Within harmonic transition-state theory on RPBE//rev-vdW-DF2, the surface step AlH2(N(CH3)3)* → AlH(N(CH3)3)* + H* on the Al/Co-terminated CoAl(110) surface is found to have a log10(k_rev/s⁻¹) at 300 °C, per site at unit coverages of 9.6.
the dissociation of adsorbed AlH3Br into adsorbed AlH3 and Br on Mo(110) was studied in harmonic transition-state theory on RPBE//rev-vdW-DF2 (remark: no saddle, as the path falls straight to the products; further bonds break past the saddle), where its log10(k_rev/s⁻¹) at 300 °C, per site at unit coverages equals 9.2.
Within harmonic transition-state theory on optB88-vdW//rev-vdW-DF2, the reaction Ir(C2H4)Cl2* → IrCl2* + C2H4* on Ir(111) (remark: the same calculation in rev-vdW-DF2 missed its lab check on barriers; a bond is so stretched that an adsorbate may be little more than its pieces) is found to have a log10(k_rev/s⁻¹) at 300 °C, per site at unit coverages of 6.3.
Within harmonic transition-state theory on rev-vdW-DF2, the reaction AlH(CH3)2* → Al(CH3)2* + H* on Al-terminated θ-CuAl2(001) precovered with 2.2 acac per nm² (1.83 nm² cell, acac: acetylacetonate) (remark: this method missed its lab check on clean surfaces' barriers; the surface itself rearranges; the layer has a lower arrangement that the search missed; counts from the reactant's rearranged layer) is found to have a log10(k_rev/s⁻¹) at 300 °C, per site at unit coverages of 10.2.
bond scission in SiI3OH* yielding SiI2OH* + I* on hexagonal MoSi2(10-11) terminated by Si atoms was studied in harmonic transition-state theory on RPBE//rev-vdW-DF2 (remark: the surface itself rearranges), where its log10(k_rev/s⁻¹) at 300 °C, per site at unit coverages equals -2.8.
Within harmonic transition-state theory on rev-vdW-DF2, the reaction of adsorbed Al(CH3CH(CH2)CH3)2 with adsorbed TiCl4 to form adsorbed Al(CH3CH(CH2)CH3)2Cl and TiCl3 on the Al-terminated (110) surface of γ-TiAl (remark: this method missed its lab check on barriers; the program warned about an electronic state) is found to have a log10(k_rev/s⁻¹) at 300 °C, per site at unit coverages of 11.3.
loss of one Br atom from adsorbed SiBr2I2 to the surface, forming SiBrI2* and Br*, on Si-terminated WSi2(112) in the tetragonal phase was studied in harmonic transition-state theory on rev-vdW-DF2 (remark: this method missed its lab check on barriers), where its log10(k_rev/s⁻¹) at 300 °C, per site at unit coverages equals 0.8 and its log₁₀ of the surface reaction probability per collision from the gas phase at 300 °C equals 0.0.
the reaction CH2C* → CH2* + C* on Co/Si-terminated CoSi(100) was studied in harmonic transition-state theory on optB88-vdW//rev-vdW-DF2 (remark: the same calculation in rev-vdW-DF2 missed its lab check on barriers; the surface itself rearranges), where its log10(k_rev/s⁻¹) at 300 °C, per site at unit coverages equals 4.6.
the dissociation of adsorbed Co(PF3)4 into adsorbed Co(PF3)3 and PF3 on the Si-terminated CoSi2(111) surface was studied in harmonic transition-state theory on r2SCAN+rVV10//rev-vdW-DF2 (remark: the same calculation in rev-vdW-DF2 missed its lab check on barriers; the saddle is mainly another motion than the bond's breaking), where its log10(k_rev/s⁻¹) at 300 °C, per site at unit coverages equals -8.4.
the reaction CCCC* → CCC* + C* on Al/Sc-terminated Al3Sc(111) was studied in harmonic transition-state theory on rev-vdW-DF2 (remark: this method missed its lab check on barriers; an adsorbed atom has sunk below the surface), where its log10(k_rev/s⁻¹) at 300 °C, per site at unit coverages equals -4.1.
the reaction Mo(NH)(PF3)* → Mo(NH)* + PF3* on Mo/N-terminated β-Mo2N(001) was studied in harmonic transition-state theory on rev-vdW-DF2 (remark: this method missed its lab check on barriers; the program warned about an electronic state; an earlier saddle may be higher; no saddle was found on the path; further bonds break past the saddle), where its log10(k_rev/s⁻¹) at 300 °C, per site at unit coverages equals 10.9.
Within harmonic transition-state theory on RPBE//rev-vdW-DF2, NbF(ads) + H(ads) → Nb(ads) + HF(ads) on Si-terminated NbSi2(10-12) (remark: the surface itself rearranges; only an estimate, as no saddle converged) is found to have a log10(k_rev/s⁻¹) at 300 °C, per site at unit coverages of 13.1.
Within harmonic transition-state theory on optB88-vdW//rev-vdW-DF2, the reaction CH2CH* → CH2C* + H* on Si-terminated PtSi(011) (axes b < a < c) (remark: the same calculation in rev-vdW-DF2 missed its lab check on barriers; the surface itself rearranges) is found to have a log10(k_rev/s⁻¹) at 300 °C, per site at unit coverages of 3.0.
the reaction WOI* → WI* + O* on W(110) was studied in harmonic transition-state theory on r2SCAN+rVV10//rev-vdW-DF2 (remark: the same calculation in rev-vdW-DF2 missed its lab check on barriers; a pose with a barely broken bond is lower; a lower minimum than the products' lies just after the saddle), where its log10(k_rev/s⁻¹) at 300 °C, per site at unit coverages equals 7.1.
Within harmonic transition-state theory on RPBE//rev-vdW-DF2, the reaction Ru(tmm)(CO)2* → Ru(tmm)(CO)* + CO* on Al-terminated RuAl(100) (tmm: trimethylenemethane) (remark: the barrier may be far too high, as the path may not begin at the reactant's lowest pose) is found to have a log10(k_rev/s⁻¹) at 300 °C, per site at unit coverages of 6.4.
the surface dissociation step AlFI3* + * → AlFI2* + I* on Al/Ir-terminated IrAl(110) was studied in harmonic transition-state theory on rev-vdW-DF2 (remark: this method missed its lab check on barriers; the saddle has no imaginary mode on a rigid slab; the barrier may be too low, as DFT didn't follow the whole path), where its log10(k_rev/s⁻¹) at 300 °C, per site at unit coverages equals 7.1.
the reaction SiH3SiH* → SiH3* + SiH* on Ru/Si-terminated CsCl-type RuSi(110) was studied in harmonic transition-state theory on r2SCAN+rVV10//rev-vdW-DF2 (remark: the same calculation in rev-vdW-DF2 missed its lab check on barriers), where its log10(k_rev/s⁻¹) at 300 °C, per site at unit coverages equals 8.0.
the reaction TiF4* + Si* → TiF3* + SiF* on Si-terminated C54-TiSi2(111) was studied in harmonic transition-state theory on RPBE//rev-vdW-DF2 (remark: the saddle is only one stage's, and another may be higher; DFT didn't follow the whole path), where its log10(k_rev/s⁻¹) at 300 °C, per site at unit coverages equals 7.4.
the reaction SiHBr* → SiH* + Br* on Si-terminated TaSi2(10-12) was studied in harmonic transition-state theory on rev-vdW-DF2 (remark: this method missed its lab check on barriers), where its log10(k_rev/s⁻¹) at 300 °C, per site at unit coverages equals 4.5.
Within harmonic transition-state theory on RPBE//rev-vdW-DF2, the decomposition of adsorbed SiI3N(C(CH3)(NCH3))(CH3) to adsorbed SiI2N(C(CH3)(NCH3))(CH3) and an adsorbed iodine atom on the silicon-terminated (011) surface of IrSi (indexed with b < a < c) is found to have a log10(k_rev/s⁻¹) at 300 °C, per site at unit coverages of -8.2 and a log₁₀ of the surface reaction probability per collision from the gas phase at 300 °C of -12.8.
the surface reaction SiCl2I2* → SiClI2* + Cl* on the Ni-terminated δ-Ni2Si(100) surface (axes b < a < c) was studied in harmonic transition-state theory on RPBE//rev-vdW-DF2 (remark: a bond is so stretched that an adsorbate may be little more than its pieces; the saddle is mainly another motion than the bond's breaking), where its log10(k_rev/s⁻¹) at 300 °C, per site at unit coverages equals -1.6.
the surface dissociation step AlFI* + * → AlF* + I* on Al/Rh-terminated RhAl(110) was studied in harmonic transition-state theory on rev-vdW-DF2 (remark: this method missed its lab check on barriers; DFT didn't follow the whole path), where its log10(k_rev/s⁻¹) at 300 °C, per site at unit coverages equals 6.6.
Within harmonic transition-state theory on rev-vdW-DF2, the reaction hfac* + NH3* → Hhfac* + NH2* on Cu(111) (Hhfac: hexafluoroacetylacetone (enol), hfac: hexafluoroacetylacetonate) (remark: this method missed its lab check on barriers) is found to have a log10(k_rev/s⁻¹) at 300 °C, per site at unit coverages of 11.9.
Within harmonic transition-state theory on RPBE//rev-vdW-DF2, the reaction Al(CH3CH(CH2)CH3)2(Cp)* → Al(CH3CH(CH2)CH3)2* + (Cp)* on Al/Ni-terminated NiAl(110) (remark: no saddle, as the path falls straight to the products) is found to have a log10(k_rev/s⁻¹) at 300 °C, per site at unit coverages of 7.6 and a log₁₀ of the surface reaction probability per collision from the gas phase at 300 °C of -14.2.
Within harmonic transition-state theory on RPBE//rev-vdW-DF2, the conversion of adsorbed MoF5 and adsorbed SiCl3 into adsorbed MoF4 and adsorbed SiCl3F on Si-terminated Mo3Si(110) (remark: a bond is so stretched that an adsorbate may be little more than its pieces; further bonds break past the saddle) is found to have a log10(k_rev/s⁻¹) at 300 °C, per site at unit coverages of 1.0.
the reaction Ni(CH2CHCH2)(Cp)* → Ni(Cp)* + CH2CHCH2* on Ni(111) was studied in harmonic transition-state theory on RPBE//rev-vdW-DF2 (remark: the path may rise further; only an estimate, as no saddle converged), where its log10(k_rev/s⁻¹) at 300 °C, per site at unit coverages equals -4.1 and its log₁₀ of the surface reaction probability per collision from the gas phase at 300 °C equals -14.1.
Ru(cyclo-CH2CHCHCHCHCH)(CO)3* → Ru(CO)3* + cyclo-CH2CHCHCHCHCH* on Ru(10-11) was studied in harmonic transition-state theory on optB88-vdW//rev-vdW-DF2 (remark: the same calculation in rev-vdW-DF2 missed its lab check on barriers; a ligand is bound by another atom than usual; the barrier may be too low, as DFT didn't follow the whole path), where its log10(k_rev/s⁻¹) at 300 °C, per site at unit coverages equals 7.4.
Within harmonic transition-state theory on rev-vdW-DF2, TiF(ads) + H(ads) → Ti(ads) + HF(ads) on Al-terminated Al3Ti(110) (remark: this method missed its lab check on barriers) is found to have a log10(k_rev/s⁻¹) at 300 °C, per site at unit coverages of 10.2.
the reaction H2O* + O* → 2 OH* on Ni/Si-terminated NiSi(111) was studied in harmonic transition-state theory on r2SCAN+rVV10//rev-vdW-DF2 (remark: the same calculation in rev-vdW-DF2 missed its lab check on barriers), where its log10(k_rev/s⁻¹) at 300 °C, per site at unit coverages equals 3.9.
the reaction CNH* → NH* + C* on Si-terminated TiSi(210) (axes b < c < a) was studied in harmonic transition-state theory on r2SCAN+rVV10//rev-vdW-DF2 (remark: the same calculation in rev-vdW-DF2 missed its lab check on barriers; the surface itself rearranges), where its log10(k_rev/s⁻¹) at 300 °C, per site at unit coverages equals -2.5.
Within harmonic transition-state theory on r2SCAN+rVV10//rev-vdW-DF2, the reaction Ti(NH3)F* → TiF* + NH3* on N/Ti-terminated TiN(100) (remark: the same calculation in rev-vdW-DF2 missed its lab check on barriers; a lower minimum than the products' lies just after the saddle) is found to have a log10(k_rev/s⁻¹) at 300 °C, per site at unit coverages of 10.9.